MFM capacitor at V = 0 (film: Pca21 Hf0.5Zr0.5O2 (001), both electrodes: W (110)), 8 cation planes thick, ordered alloy, bcc W strained to fit the film, abrupt single-domain model, polarization counted from cubic fluorite, polarized from bottom to top, with one added H atom between cation planes 5 and 6 from the bottom, one per 79 Å², neutral cell, planes counted from the interface that the polarization points away from / r²SCAN+rVV10 (remark: not checked against measurements) / energy shift of the bands in cation layer 7 upon defect formation (EF set to zero) -0.22 eV / energy shift of the bands in cation layer 8 upon defect formation (EF set to zero) 0.00 eV
MFM capacitor at V = 0 (film: Pca21 Hf0.5Zr0.5O2 (001), both electrodes: Au (111)), 8 cation planes thick, ordered alloy, fcc Au strained to fit the film, abrupt single-domain model, polarization counted from cubic fluorite, polarized from bottom to top, with one O moved from the film's outermost layer into the electrode at the bottom interface, one per 79 Å², neutral cell, planes counted from the interface that the polarization points away from / r²SCAN+rVV10 (remark: not checked against measurements; an electrode reconstructed) / energy shift of the bands in cation layer 7 upon defect formation (EF set to zero) -0.06 eV / energy shift of the bands in cation layer 8 upon defect formation (EF set to zero) -0.08 eV